amorphous Al2O3 with 7.2 OH groups/nm², F atom (in HF, which has no bond to the surface; bonded to H; donating an H bond to O) of reacted SF4 (split into F2OS (with O from the slab, with no bond to the surface), HF (with H from the slab, with no bond to the surface) and F (on Al)), areal coverage of 0.90 per square nanometer by r²SCAN ΔSCF on r²SCAN+rVV10 geometries (remark: not checked against measurements; one small patch, and a learned potential made the glass; the surface is metastable, as it has a lower form; other products may be lower) → ΔE_B(F 1s) vs. the mean for inequivalent S-bound F in SF4(g) -3.24 eV, initial-state part of the F 1s shift (relative to F bonded to S in gaseous SF4, the mean over its unlike such atoms) -2.88 eV, final-state (screening) part of the F 1s shift (relative to F bonded to S in gaseous SF4, the mean over its unlike such atoms) -0.36 eV
hydroxylated monoclinic HfO2(-111) surface (2.3 terminal OH/nm², 2.3 bridging OH/nm²), F atom (in C2F3O2; bonded to C; one of 3 alike) of reacted CF3COOH (split into C2F3O2 (on Hf) and H (on O)), areal coverage of 0.76 per square nanometer by HSE06 ΔSCF on r²SCAN+rVV10 geometries (remark: not checked against measurements; other products may be lower) → ΔE_B(F 1s) relative to C-bonded F in CF3COOH gas -1.01 eV